Computed values

Calculations on carbon at the indium position in zincblende InAs (F$\bar{4}$3m) (charge state +1, free-carrier scattering neglected, defect concentration 1 × 10²⁰ cm⁻³) with r²SCAN + T-matrix and Boltzmann transport (remark: this method missed its lab check on dopants that give free carriers; the host's gap nearly or wholly closes in this functional) yield a mean phonon-defect scattering rate from the mass change alone (0.5 THz) of 0.048 ns⁻¹, a mean phonon-defect scattering rate from the mass change alone (1 THz) of 0.95 ns⁻¹, a mean phonon-defect scattering rate from the mass change alone (1.5 THz) of 8.6 ns⁻¹ and a mean phonon-defect scattering rate from the mass change alone (2 THz) of 46 ns⁻¹.
With HSE06 on r²SCAN geometries, we obtain for an O atom (bonded to 1 In and 3 Zn; 2.73 Å from the defect) (the lower in coupling of 2 such) at an O vacancy holding two H (charge 0; as two H on metals; the missing O was bonded to 2 In and 2 Zn; nearest metals Zn at 1.9 Å, Zn at 2.3 Å, In at 2.4 Å, In at 2.6 Å and Zn at 2.7 Å) in a-In-Zn-O (cation ratio In:Zn = 1:3) (remark: such values missed their lab check; a learned potential made the glass; includes a lasting rearrangement of the glass) a quadrupole coupling C_Q of ¹⁷O of -2.90 MHz.
Calculations on aluminum-doped HfO$_2$ in the polar Pca2_1 phase, Al on 12.5% of cation sites with compensating V_O on 3.12% of O sites (unstressed, one Hf$_{28}$Al$_4$O$_{62}$ special quasi-random structure, single-domain, long axis labelled 1, positive 3 along the polarization relative to the fluorite parent phase) with LDA (remark: not checked against measurements; a more distorted form of the stress-free polar phase is lower) yield a piezoelectric constant d33,f of a clamped film (along c) of -5.83 pm/V.
With r²SCAN+rVV10//rev-vdW-DF2, we obtain for the reaction Ni(CH2CHCH2)2* → Ni(CH2CHCH2)* + CH2CHCH2* on Ni/Si-terminated NiSi(111) (remark: the same calculation in rev-vdW-DF2 missed its lab check) an activation barrier from the adsorbed reactant of 0.63 eV and an energy of the transition state relative to the gas-phase reactant of -2.93 eV.
With r2SCAN, we obtain for hcp Ru (10$\bar{1}$2)[1$\bar{2}$10] symmetric tilt grain boundary containing Zn (substitutional at a Ru site 2.9 Å from the GB plane, one solute per 0.69 nm²) (remark: this method missed its lab check) a segregation energy from a substitutional site in bulk Ru (negative if bound) of -0.22 eV.
With ωB97M-V//ωB97X-D3(BJ), we obtain for the electron-induced ion-pair dissociation of gaseous WCl$_5$(NH$_2$) into NH$_2$⁺ and WCl$_5$⁻ (remark: not checked against measurements; far from the other functionals) a thermochemical threshold energy at 0 K of 9.63 eV.
With CCSD(T)//ωB97X-D3(BJ), we obtain for the gas-phase dissociative electron attachment e⁻ + ZrCpCl → ZrCl + Cp⁻ (remark: not checked against measurements; a ground state's spin is unsure) a thermochemical threshold energy at 0 K of 3.40 eV.
Calculations on a free-standing 1.28 nm diameter [110] nanowire of W (Im$\bar{3}$m) (36 atoms/cell) with PBEsol on rescaled r²SCAN geometries yield a density of states at the Fermi level of 0.881 states/(eV atom).
With r2SCAN, we obtain for interstitial oxygen in amorphous indium gallium oxide (In:Ga = 1:1) (charge state -1, bond lengths O–Ga 1.97 and 2.08 Å, O–In 2.29 Å) (remark: a learned potential made the glass) a Bader charge of that O of -0.97 e.
With PBEsol ΔSCF on r²SCAN+rVV10 geometries, we obtain for a surface Ti atom (bonded to H and 8 Si, and to B of the adsorbate; level with the adsorbate-free surface's top heavy atom) beside reacted B2H6 (rearranged) on pristine C54 TiSi$_2$(001) (at a coverage of 0.64/nm²) (remark: its lab check passed, but had no case like this; the thin slab distorts; the surface is metastable, as it has a lower form; its calibration, in a metal, may not carry over; other products may be lower) a core-level Ti 2p3/2 binding energy (from the Fermi level, calibrated to one measured line) of 453.90 eV.
With DLPNO-CCSD(T)/CBS//B3LYP-D4 plus ωB97M-V/SMD solvation, we obtain for the transformation of HF plus GeH$_3$(OH) into H$_2$O plus GeH$_3$F under aqueous conditions (undissociated solutes at 1 mol L⁻¹ in pure water, no explicit solvent molecules) (remark: checked against only a few measurements; the continuum hydrates HF too weakly) a Gibbs energy of reaction at 25 °C of -27.8 kJ/mol.
Calculations on an O atom (bonded to 4 In; to 3 In without the defect; 3.67 Å from the defect) at interstitial H (charge +1; as a hydroxyl; nearest metals Zn at 2.6 Å, In at 2.7 Å, Zn at 2.8 Å, In at 2.9 Å and In at 3.2 Å) in a-In-Zn-O (cation ratio In:Zn = 5:1) with r2SCAN (remark: not checked against measurements; a learned potential made the glass; without the cell's charged background, about 0.2 eV higher per unit of positive charge; with the core hole its sign may differ) yield an initial-state O 1s binding-energy shift (relative to its element's mean in the defect-free film) of -0.32 eV and an initial-state O 1s binding-energy shift (relative to the same atom without the defect) of 0.14 eV.